At the HSE06 level, the (100) surface of SrHN [Cmcm] (12.9 Å film) shows an ionization potential (IP) of 2.77 eV.

At the PBEsol level, a tetragonal Mg5PdCu4(110) slab [P4/mmm] (8.8 Å film) shows a surface energy of 1.11 J m⁻².

At the PBEsol+DMFT level, MgCr3VS8 [R3m] shows a maximum dynamically screened moment of a d shell in the paramagnetic state of 3.053 μ_B and a largest instantaneous d-shell magnetic moment of 3.287 μ_B.

According to r²SCAN, an indium dopant on a titanium site (InTi) in cubic TiRh3 [Pm-3m] (1 in 8) has a substitutional energy of 1.94 eV.

According to r²SCAN, trigonal BaMoWO6 [P312] (remark: doubtful: the cell and its end members may not have kept one structure) has a formation energy referenced to the P-31m phases of BaW2O6 and BaMo2O6 of -68.49 meV per atom.

At the PBE0 level, monoclinic Cs2CaZn2Se2S2 [C2/m] shows a volume per atom of 28.5 Å^3/atom.

According to PBEsol, a Nb2SC MAX phase(11-20) slab (8.2 Å film) has a D(E) averaged from about 0.2 eV below to about 0.2 eV above EF of 0.537 states/eV per atom.

According to DD-RSH-CAM, a strontium dopant on a barium site (SrBa) (6-fold site) in rhombohedral Ba3SeO6 [R-3] (1 in 9) has a calculated width of the largest electronic gap close to EF of 6.222 eV and a calculated E_gap (HOMO-LUMO) of 6.222 eV.

According to SevenNet-l3i5 (machine-learned potential), the (110) surface of NbRuCu [I4mm] (11.4 Å film) has a surface energy of 1.95 J m⁻².

According to rMS-RPBEl, orthorhombic MgVO3 [Cmcm] has a maximum local spin moment of 1.031 μ_B.

According to r²SCAN, a neutral Cu interstitial in LaAuS2 [Pbcm] (32-atom cell) has a maximum atomic displacement in the host lattice of 0.242 angstrom.

According to r²SCAN, a neutral vacant cobalt site (VCo) (16-fold site) in cubic ZrCo5 [F-43m] (24-atom cell) has an avg. 1NN radial relaxation around the defect (+ outward, − inward) of 0.018 angstrom and a maximum atomic displacement in the host lattice of 0.045 angstrom.

According to MACE-MPA-0 (machine-learned potential), a tin dopant on a titanium site (SnTi) (site 3 of 4) in rhombohedral HfTi4C2N3 [R3m] (1 in 16) has a substitutional energy of 5.87 eV.

At the MACE-MPA-0 (machine-learned potential) level, tetragonal V3PdCu [I4mm] shows a min. optical phonon freq. at Γ (imag. as negative) of 119.8 cm⁻¹.

At the AM05 level, a (100) film of FePt2Ni8 (about 12 Å thick (on the ordered crystal's own axes), with Mn for the outermost Pt) shows a D(E) averaged from about 0.2 eV below to about 0.2 eV above EF of 1.148 states/eV per atom, a spin polarisation near the Fermi level of -60.54 % and a maximum local spin moment of 3.962 μ_B.

At the rMS-RPBEl level, a selenium dopant on a chlorine site (SeCl) in rhombohedral Na3InCl6 [R-3] (1 in 18) (remark: doubtful: it includes the strain energy of another functional's geometry) shows a substitutional energy of 2.54 eV.